Calculated properties

According to PET-OMat-S (machine-learned potential), NbFeBa2O6 [P4/mmm] (remark: not the ground state) has a C44 of 93.01 GPa.
According to PET-OMAD-S (machine-learned potential), Hg2SrAs2 [P-3m1] has a C44 of 10.22 GPa, a Poisson's ratio (Voigt–Reuss–Hill average) of 0.335, a polycrystalline longitudinal sound velocity of 2.966 km s⁻¹, a transverse wave speed c_T in a polycrystalline solid of 1.476 km s⁻¹ and a Debye temperature derived from elastic moduli of 167.9 K.
According to Stillinger-Weber (force field), ordered Cd0.875Zn0.125Te [P3m1] has a C44 of 17.50 GPa, a Poisson's ratio (Voigt–Reuss–Hill average) of 0.304, a polycrystalline longitudinal sound velocity of 3.476 km s⁻¹, a transverse wave speed c_T in a polycrystalline solid of 1.845 km s⁻¹ and a Debye temperature derived from elastic moduli of 191.0 K.
According to rigid-ion Morse (force field), SnLi8O6 [P63cm] has a C44 of 25.71 GPa, a Poisson's ratio (Voigt–Reuss–Hill average) of 0.403, a polycrystalline longitudinal sound velocity of 6.634 km s⁻¹, a transverse wave speed c_T in a polycrystalline solid of 2.670 km s⁻¹ and a Debye temperature derived from elastic moduli of 416.5 K.
According to PET-MAD-S 1.6 (machine-learned potential), InGa3Sb4 [P-4m2] has a C44 of 33.86 GPa, a Poisson's ratio (Voigt–Reuss–Hill average) of 0.263, an empirically predicted hardness H_V of 3.927 GPa, a polycrystalline longitudinal sound velocity of 3.820 km s⁻¹, a transverse wave speed c_T in a polycrystalline solid of 2.167 km s⁻¹ and a Debye temperature derived from elastic moduli of 229.8 K.
According to MACE-MPA-0 (machine-learned potential), Nb2SrBaO6 [P4/mmm] has a C44 of 54.15 GPa, a Poisson's ratio (Voigt–Reuss–Hill average) of 0.306, a polycrystalline longitudinal sound velocity of 6.553 km s⁻¹, a transverse wave speed c_T in a polycrystalline solid of 3.464 km s⁻¹ and a Debye temperature derived from elastic moduli of 479.2 K.
At the MACE-MPA-0 (machine-learned potential) level, Co2PdSi6 [P-3m1] shows a C44 of 55.36 GPa.
At the DFT-PBEsol level, Zn3Hf [Pm-3m] shows a C44 of 81.95 GPa, a Poisson's ratio (Voigt–Reuss–Hill average) of 0.314, a polycrystalline longitudinal sound velocity of 4.274 km s⁻¹, a transverse wave speed c_T in a polycrystalline solid of 2.225 km s⁻¹ and a Debye temperature derived from elastic moduli of 296.1 K.
According to GFN1-xTB (tight binding), 2H-AlP has a C44 of 30.64 GPa, a Poisson's ratio (Voigt–Reuss–Hill average) of 0.271, an empirically predicted hardness H_V of 5.580 GPa, a polycrystalline longitudinal sound velocity of 7.252 km s⁻¹, a transverse wave speed c_T in a polycrystalline solid of 4.064 km s⁻¹ and a Debye temperature derived from elastic moduli of 484.2 K. As measured, AlP (F-43m) has a Debye temperature of 687 K (300 K). As measured, AlP (zincblende, F-43m) has a Knoop hardness of 500 kgf/mm², or 4.9 GPa (300 K).
At the MACE-MPA-0 (machine-learned potential) level, NiRu2 [P-3m1] shows a C44 of 100.9 GPa, a Poisson's ratio (Voigt–Reuss–Hill average) of 0.272, a polycrystalline longitudinal sound velocity of 6.212 km s⁻¹, a transverse wave speed c_T in a polycrystalline solid of 3.479 km s⁻¹ and a Debye temperature derived from elastic moduli of 488.4 K.
According to MACE-MPA-0 (machine-learned potential), AlGaAsSb [R3m] has a C44 of 23.35 GPa.
At the PET-OMat-S (machine-learned potential) level, In3Cu2Au [P-3m1] shows a C44 of 21.65 GPa and a Poisson's ratio (Voigt–Reuss–Hill average) of 0.425.
According to DFT-PBE, TlSc3 [Pm-3m] has a C44 of 32.25 GPa, a Poisson's ratio (Voigt–Reuss–Hill average) of 0.300, a polycrystalline longitudinal sound velocity of 3.998 km s⁻¹, a transverse wave speed c_T in a polycrystalline solid of 2.136 km s⁻¹ and a Debye temperature derived from elastic moduli of 248.6 K.
At the DFT (LDA) level, TiN [Fm-3m] (at the lattice parameters of ZrN) shows a C44 of 132.3 GPa, a Poisson's ratio (Voigt–Reuss–Hill average) of 0.122, a polycrystalline longitudinal sound velocity of 6.913 km s⁻¹, a transverse wave speed c_T in a polycrystalline solid of 4.535 km s⁻¹ and a Debye temperature derived from elastic moduli of 652.9 K. Measurements on unstrained TiN (cubic, Fm-3m) find a Poisson's ratio of 0.19. Measurements on unstrained TiN (rock-salt (B1), Fm-3m) find a Debye temperature of 636 K.
According to PET-OMat-S (machine-learned potential), Co2As [P4/nmm] has a C44 of 18.48 GPa and a Poisson's ratio (Voigt–Reuss–Hill average) of 0.371.
At the DFT-PBE level, BAl2NP2 [P3m1] (remark: doubtful) shows a C44 of 51.01 GPa, a Poisson's ratio (Voigt–Reuss–Hill average) of 0.248, an empirically predicted hardness H_V of 9.969 GPa, a polycrystalline longitudinal sound velocity of 8.530 km s⁻¹, a transverse wave speed c_T in a polycrystalline solid of 4.939 km s⁻¹ and a Debye temperature derived from elastic moduli of 671.0 K.